HSE run on Ca3Ag2Ga (P4/mmm) finished: ΔE_f = -0.31 eV atom⁻¹